| compound | symmetry | system | method | remark | result | expt. |
|---|---|---|---|---|---|---|
| La2Pd2In | P4/mbm | - | r2SCAN | - | intrinsic resistivity at 300 K 58.0 μΩ cm | - |
| ordered MgTe0.75S0.25 | Pmm2 | holes in the valence band | HSE06+SOC | - | Seebeck coefficient at 900 K and a carrier concentration of 1e+18 cm⁻³ 646 μV/K; Seebeck coefficient at 900 K and a carrier concentration of 1e+19 cm⁻³ 448 μV/K; Seebeck coefficient at 900 K and a carrier concentration of 1e+20 cm⁻³ 252 μV/K; Seebeck coefficient at 900 K and a carrier concentration of 1e+21 cm⁻³ 93 μV/K | - |
| Y2MoO6 | C2/c | T = 300 K | r2SCAN | - | frequency below which phonons contribute 50% of κ_L in 100 nm grains 72 cm^-1; frequency below which phonons contribute 90% of κ_L in 100 nm grains 251 cm^-1 | - |
| Li2IrIn | F-43m | n-type carriers | r2SCAN+SOC | The undoped crystal's own electrons and holes change the coefficient by 10 μV/K or more up to 10²¹ per cm³ at 300 K, up to 10²¹ at 600 K and up to 10²¹ at 900 K, and the second set's often at heavier doping and lower temperature too. Those values hang on the overlap, and on giving electrons and holes the same relaxation time. HSE06 gives these bands no gap | Seebeck coefficient at 600 K and a carrier concentration of 1e+18 cm⁻³ -10 μV/K; Seebeck coefficient at 600 K and a carrier concentration of 1e+19 cm⁻³ -10 μV/K; Seebeck coefficient at 600 K and a carrier concentration of 1e+20 cm⁻³ -10 μV/K; Seebeck coefficient at 600 K and a carrier concentration of 1e+21 cm⁻³ -9 μV/K | - |
| SnSb2Te4 | R-3m | holes in the valence band | HSE06+SOC | - | maximum power factor divided by relaxation time at room temperature 26 ×10¹⁰ W/(m K² s); maximum power factor divided by relaxation time at 600 K 52 ×10¹⁰ W/(m K² s); maximum power factor divided by relaxation time at 900 K 76 ×10¹⁰ W/(m K² s) | - |
| Cd2ZnSe2S | Cmc21 | T = 300 K | r2SCAN+rVV10 | - | median mean free path Λ of thermal energy carriers 180 nm; median group velocity of heat-carrying phonons 1.7 km/s; median relaxation time τ of the heat carriers 87 ps | - |
| CuPdO2 | Pmna | - | r2SCAN and HSE06 | - | position of the strongest infrared absorption band 599 cm^-1; band strength A of the most intense IR absorption 477 km/mol; IR intensity summed over all modes 1435 km/mol; highest infrared-active longitudinal optical mode frequency 659 cm^-1 | - |
| Cs2AgI3 | Pnma | - | r2SCAN and r2SCAN+rVV10 | - | high-frequency dielectric constant ε_∞ 3.34; ε_0 − ε_∞ 2.07; real part of the refractive index 1.83; birefringence 0.035; normal-incidence reflectivity from ε_∞ 0.086; clamped-ion polarisability 28.3 Å³ per formula unit | - |
| PtS2 | R-3m | - | r2SCAN+rVV10 | - | upper limit of the phonon spectrum 368 cm^-1; first moment of the normalized phonon density of states 252 cm^-1; Debye temperature from the mean lattice vibrational frequency 484 K; largest phonon band gap 78 cm^-1; energy of zero-point lattice vibrations 46.9 meV atom⁻¹; gravimetric heat capacity at constant volume (298 K) 0.252 J/(g K) | - |
| Na2Ca3Ta2O9 | R32 | - | r2SCAN | - | longitudinal e_max 0.28 C m⁻²; maximum longitudinal piezoelectric strain coefficient 2.9 pC/N; maximum shear piezoelectric coefficient d 6.6 pC/N; unsigned hydrostatic piezo coefficient d_h 0.0 pC/N; maximum longitudinal g coefficient 27.7 mV m/N; largest squared electromechanical coupling coefficient for thickness vibration 0.7 % | - |
| potassium beryllium phosphate | Pna21 | - | r2SCAN | - | phonon free energy F_ph(50 K) 94 meV atom⁻¹; phonon free energy F_ph(100 K) 93 meV atom⁻¹; phonon free energy F_ph(200 K) 84 meV atom⁻¹; phonon free energy F_ph(298 K) 70 meV atom⁻¹; phonon free energy F_ph(600 K) -4 meV atom⁻¹; phonon free energy F_ph(1000 K) -153 meV atom⁻¹ | - |
| Ba2PtO3 | Immm | n-type carriers | HSE06+SOC | - | Seebeck coefficient at room temperature and a carrier concentration of 1e+18 cm⁻³ -578 μV/K; Seebeck coefficient at room temperature and a carrier concentration of 1e+19 cm⁻³ -381 μV/K; Seebeck coefficient at room temperature and a carrier concentration of 1e+20 cm⁻³ -197 μV/K; Seebeck coefficient at room temperature and a carrier concentration of 1e+21 cm⁻³ -57 μV/K | - |
| scheelite-type LuLF | - | - | HSE06 | - | high-frequency dielectric constant ε_∞ 2.21; real part of the refractive index 1.49; birefringence 0.026; normal-incidence reflectivity from ε_∞ 0.038; clamped-ion polarisability 4.70 Å³ per formula unit | refractive index 1.49 (single crystal, at 1000 nm, along c) |
| Al5Sb3Te3 | Pmm2 | n-type carriers | HSE06+SOC | - | Seebeck coefficient at room temperature and a carrier concentration of 1e+18 cm⁻³ -435 μV/K; Seebeck coefficient at room temperature and a carrier concentration of 1e+19 cm⁻³ -266 μV/K; Seebeck coefficient at room temperature and a carrier concentration of 1e+20 cm⁻³ -140 μV/K; Seebeck coefficient at room temperature and a carrier concentration of 1e+21 cm⁻³ -50 μV/K | - |
| Bi4O4Se3 | Amm2 | holes in the valence band | HSE06+SOC | - | Seebeck coefficient at 900 K and a carrier concentration of 1e+18 cm⁻³ 273 μV/K; Seebeck coefficient at 900 K and a carrier concentration of 1e+19 cm⁻³ 395 μV/K; Seebeck coefficient at 900 K and a carrier concentration of 1e+20 cm⁻³ 213 μV/K; Seebeck coefficient at 900 K and a carrier concentration of 1e+21 cm⁻³ 49 μV/K | - |
| La2Ag2O2SeS | P4mm | - | r2SCAN | signs depend on the cell's orientation | linear electrooptic coefficient r33 (electronic only) 0.21 pm/V; linear electrooptic coefficient r51 (electronic only) -0.17 pm/V; linear electrooptic coefficient r13 (electronic only) -0.16 pm/V | - |
| TiWO4 | P2/m | - | r2SCAN+U | - | upper limit of the phonon spectrum 804 cm^-1; frequency of the uppermost LO branch as q → 0 804 cm^-1; first moment of the normalized phonon density of states 368 cm^-1; Debye temperature from the mean lattice vibrational frequency 707 K; largest phonon band gap 0 cm^-1; energy of zero-point lattice vibrations 68.5 meV atom⁻¹ | - |
| AuAl5S8 | F-43m | at 300 K | r2SCAN | - | frequency below which phonons contribute 50% of κ_L in 100 nm grains 136 cm^-1; frequency below which phonons contribute 90% of κ_L in 100 nm grains 241 cm^-1 | - |
| Bi2O2S | I4/mmm | - | r2SCAN+SOC | The undoped crystal's own electrons and holes change the coefficient by 10 μV/K or more up to 10¹⁹ per cm³ at 900 K, and the second set's often at heavier doping and lower temperature too. Those values hang on the gap, and on giving electrons and holes the same relaxation time. r2SCAN usually makes a gap too narrow. HSE06 gives these bands a gap of 1.27 eV | σ/τ (undoped, 600 K) 0.0023 ×10¹⁸ per Ω m s; σ/τ (undoped, 900 K) 0.078 ×10¹⁸ per Ω m s | - |
| ThPd2Ge2 | I4/mmm | - | r2SCAN | - | relative increase in electrical resistivity with temperature at room temperature 0.35 % per K; electrical resistivity at 77 K 4.5 μΩ cm; 8 nm wire resistivity at room temperature along the best of three axes 22 μΩ cm; 300 K current-weighted mean free path of conduction electrons 6.4 nm; Drude scattering time τ at room temperature 8.8 fs; κ_e (Wiedemann–Franz, 300 K) 33 W/(m·K) | - |
| HfZr2Pd4Sb4 | I-42m | n-type carriers | r2SCAN+SOC | The undoped crystal's own electrons and holes change the coefficient by 10 μV/K or more up to 10¹⁸ per cm³ at 600 K and up to 10¹⁹ at 900 K, and the second set's often at heavier doping and lower temperature too. Those values hang on the gap, and on giving electrons and holes the same relaxation time. HSE06 gives these bands a gap of 0.77 eV | maximum power factor divided by relaxation time at room temperature 13 ×10¹⁰ W/(m K² s); maximum power factor divided by relaxation time at 600 K 38 ×10¹⁰ W/(m K² s); maximum power factor divided by relaxation time at 900 K 64 ×10¹⁰ W/(m K² s) | - |
| rocksalt scandium monoselenide | - | - | r2SCAN | - | averaged Sc self-IFC 71 N/m; averaged Se self-IFC 130 N/m | - |
| Ba2MoO5 | I4mm | - | r2SCAN | - | upper limit of the phonon spectrum 914 cm^-1; frequency of the uppermost LO branch as q → 0 914 cm^-1 | - |
| PtSeO3 | P21/m | holes | r2SCAN+SOC | - | maximum power factor divided by relaxation time at room temperature 13 ×10¹⁰ W/(m K² s); maximum power factor divided by relaxation time at 600 K 23 ×10¹⁰ W/(m K² s); maximum power factor divided by relaxation time at 900 K 24 ×10¹⁰ W/(m K² s) | - |